DFT results

UOSeBr in R3m; r2SCAN+rVV10; per-atom electron population of the occupied Se(4p) states: 4.1; normalized first moment of the occupied Se 4p projected density of states about the VBM: -1.66 eV; per-atom electron population of the occupied Br(4p) states: 5.2; normalized first moment of the occupied Br 4p projected density of states about the VBM: -2.25 eV
CaPdBi3 in Amm2; r2SCAN+rVV10; imaginary part of the interband dielectric function at 0.5 eV: 105; imaginary part of the interband dielectric function at 0.75 eV: 69; imaginary part of the interband dielectric function at 1 eV: 43; imaginary part of the interband dielectric function at 1.25 eV: 35; imaginary part of the interband dielectric function at 1.5 eV: 26; imaginary part of the interband dielectric function at 2 eV: 20
monoclinic CrO8Tc2 in C2/m; r2SCAN+rVV10; magnetic moment: 0.00 μB per atom
monoclinic AcLi3S6Y2 in C2/m; HSE; theoretical direct band gap: 3.54 eV; theoretical band-gap energy (incl. SOC): 3.06 eV; theoretical lowest direct bandgap including spin-orbit interaction: 3.54 eV
MnPaI6 in C2/m; r2SCAN+U+rVV10; in-plane electron effective mass: 4.8 m_0; density-of-states mass of conduction electrons: 5.3 m_0; effective density of states in the conduction band at room temperature: 3e+20 cm^-3; separation between the lowest conduction band and the next one of the same spin: 0.00 eV; ΔE from CBM to opposite-spin CBM: 0.47 eV; density of states effective mass of holes: 22 m_0
orthorhombic B6CuSc2 in Pbam; r²SCAN; mean atoms-in-molecules (AIM) charge on Sc: 1.66 e; mean atoms-in-molecules (AIM) charge on Cu: 0.26 e; mean atoms-in-molecules (AIM) charge on B: -0.60 e
C16H18ClN3O2 in P-1; r2SCAN+rVV10; per-atom electron population of the occupied C(2p) states: 2.7; normalized first moment of the occupied C 2p projected density of states about the VBM: -5.15 eV; per-atom electron population of the occupied H(1s) states: 0.6; normalized first moment of the occupied H 1s projected density of states about the VBM: -6.35 eV; per-atom electron population of the occupied O(2p) states: 5.0; normalized first moment of the occupied O 2p projected density of states about the VBM: -4.42 eV
monoclinic Li2NpPbSe4 in P2/m; r2SCAN shifted to the HSE06 gap; index of refraction at 589 nm along a principal axis tilted 40° from a: 2.93; refractive index at 589 nm for light polarized along b: 3.08; principal refractive index at 589 nm (axis inclined 19° to c): 3.22
Sc2SnC in R-3m; r²SCAN; elastic tensor component C11: 200 GPa; elastic tensor component C12: 62.0 GPa; elastic tensor component C13: 42.8 GPa; elastic tensor component C33: 201 GPa; elastic tensor component C44: 55.7 GPa; elastic tensor component C14: 7.3 GPa
Zr6ZnGa in P4/mmm; r²SCAN; mean interband ε″ (800–2500 nm): 51
tetragonal Ni5SbZn in P4/mmm; r²SCAN; formation energy per atom: -0.08 eV atom⁻¹
orthorhombic Bi2Cs2Se5Zn in Pnma; HSE; theoretical electronic band gap: 2.03 eV